r²SCAN+rVV10 run on AlN(0001), with three F for every four top Al atoms, surface Al atom (bonded to 3 N, and to C of the adsorbate; 1.6 Å below the adsorbate-free surface's top heavy atom) beside reacted GaMe3 (split into C2H6Ga (on Al and F) and CH3 (on Al)), coverage 1.00 per nm² (remark: the slab has an unscreened polarization field; other products may be lower) finished: smallest bonded Al–N distance = 1.93 Å, longest Al-N bond distance = 1.94 Å, aluminum–carbon bond distance to the adsorbate = 1.96 Å